1. Na2LiB5P2O14 (P21/m): r2SCAN shifted to the HSE06 gap n_b(589 nm) 1.48, index of refraction at 589 nm for light polarized 23° from the c-axis 1.51, refractive index at 589 nm in a direction 49° from the a axis 1.51
2. Cr1 Rh2 (P6_3/mmc): DFT-r2SCAN ε_2 at 0.5 eV excluding the intraband (Drude) term 97, ε_2 at 0.75 eV excluding the intraband (Drude) term 68, ε_2 at 1 eV excluding the intraband (Drude) term 58, ε_2 at 1.25 eV excluding the intraband (Drude) term 53, ε_2 at 1.5 eV excluding the intraband (Drude) term 49, ε_2 at 2 eV excluding the intraband (Drude) term 36